First-principles data

SCAN0 gives Rb2CsIrO6 (Fm-3m, #225) a calculated direct band gap of 2.231 eV and a median optical transition energy of 3.800 eV.

r2SCAN+rVV10+SOC gives Ga4SnSb2Te (I-42m, #121) (under an applied pressure of 4 GPa) a volume per atom of 27.1 A^3/atom.